Calculations on the band of the antisymmetric Si-O stretch of O bonded to two Si (one mode per cell) at the reacting site after the step O-SiMe3* + SiH2(NEt2)2 → O-SiH2(NEt2)* + SiMe3(NEt2) (earlier: SiMe3(NMe2) binds at O-H and loses NMe2 as HNMe2) on α-cristobalite SiO2(101) with 4.9 single silanols per nm² (1.6 nm² cell) with r2SCAN+rVV10 (remark: not checked against measurements; the product may have lower forms) yield an out-of-plane IR intensity per cell of 300 km/mol.

Calculations on the band of the Hf-O stretch of OH bonded to Hf (one mode per cell) at the reacting site before the step O-H* + Si(nPr)Cl3 → O-Si(nPr)Cl2* + HCl on hydroxylated monoclinic HfO2(-111), with 2.3 terminal OH and 2.3 bridging OH per nm² (1.3 nm² cell) with r2SCAN+rVV10 (remark: not checked against measurements; less sure, as it couples to atoms that were held) yield an out-of-plane IR intensity per cell of 26 km/mol.

With PBEsol, we obtain for the band of the symmetric stretch of H bonded to Mo and Si (mixed with the antisymmetric stretch of H bonded to Mo and Si; one mode per cell) at the reacting site before the step SiH2* → SiH* + H* (earlier: SiH4 dissociates at its bond to H, then the fragment gives H to the face) on bare (110)-oriented Mo (1.1 nm² cell) (remark: not checked against measurements) an out-of-plane IR intensity per cell of 7.1 km/mol.

Calculations on the band of the W-F stretch of F bonded to W (mixed with the W-O stretch of OH bonded to Ga and W; skeletal bend at W bonded to five F and two O; the 3rd highest in wavenumber of 3 such; one mode per cell) at the reacting site before the step O-WF5* + H2O → O-WF4(OH)* + HF (earlier: WF6 binds at O-H and loses F as HF) on amorphous InGaZnO4 with 6.9 OH per nm² (1.2 nm² cell) with rev-vdW-DF2 (remark: not checked against measurements; one small patch, and a learned potential made the glass) yield an out-of-plane IR intensity per cell of 1.5 km/mol.

With r2SCAN+rVV10, we obtain for the band of the torsion of OH bonded to Si (2 modes per cell) at the reacting site before the step O-H* + MoO2Cl2 → O-MoO2Cl* + HCl on Si(111) with each topmost Si atom capped by a single OH group (1.2 nm² cell) (remark: not checked against measurements; an idealized termination; less sure, as it couples to atoms that were held) an out-of-plane IR intensity per cell of 0.1 km/mol.

Calculations on the band of the bend of NH bonded to Ru and Si (the lower in wavenumber of 2 such; one mode per cell) at the reacting site after the step N-H* + RuCp2 → N-Ru(C5H5)* + CpH on β-Si3N4(0001) with NH2 and NH coverages of 6.0 and 6.0 nm⁻² (1.5 nm² cell) with PBEsol (remark: not checked against measurements; the product may have lower forms; less sure, as it couples to atoms that were held; rough, from few k-points) yield an IR intensity per cell summed over both in-plane directions of 60 km/mol.

Calculations on the band of the in-plane vibration of H bonded to three Ru (mixed with the up-and-down vibration of H bonded to three Ru; the higher in wavenumber of 2 such; 3 modes per cell) at the reacting site after the step SiH3* → SiH2* + H* (earlier: SiH4 dissociates at its bond to H) on bare (0001)-oriented Ru (1.0 nm² cell) with PBEsol (remark: not checked against measurements; other bonds also changed, which the equation doesn't show; the product may have lower forms) yield an out-of-plane IR intensity per cell of 1.5 km/mol.

Calculations on the band of the bend of OH bonded to Si (5 modes per cell) at the reacting site after the step O-H* + MoO2Cl2 → O-MoO2Cl* + HCl on 4H-SiC(0001), with one OH on each top Si atom (1.0 nm² cell) with PBEsol (remark: not checked against measurements; an idealized termination; the product may have lower forms) yield an out-of-plane IR intensity per cell of 21 km/mol.